Computed values

HSE06@PBE run on (112̄0) trigonal In₂AlSb₃ surface (P3m1, No. 156), film thickness 4.5 Å finished: ionization potential = 5.22 eV
vdW-DF-cx run on Pb3Sn2S5 (C2/m), P substituting for S (site 2 of 3), 1 in 15 finished: calculated gap between filled and empty levels = 0.000 eV
PBE run on AgCrTe2 (R3m) finished: largest spin moment on one atom = 3.040 μB
PBEsol run on (101̄0) trigonal TaNbN₂ surface (P3̄m1, No. 164), film thickness 5.0 Å finished: calculated band gap = 0.00 eV
PBEsol run on tetrataenite (NiFe), (110) face, film thickness 8.7 Å finished: work function = 4.71 eV
PBEsol run on (110) tetragonal Mg₃ZnO₄ surface (P4/mmm, No. 123), film thickness 10.6 Å finished: calculated smallest direct gap = 2.884 eV
PBEsol run on tetragonal Hf₃ZrO₈ (P4̄m2, No. 115), Ta_Hf defect (site 1 of 2), 16.7% Ta doping finished: net spin moment of the cell = 0.960 μB, largest spin moment on one atom = 0.637 μB
PBEsol run on HfZr3C4 (Cmmm), Ti substituting for Hf, under -2.4% of biaxial strain in the (110) plane, 1 in 4 finished: substitution energy = 0.48 eV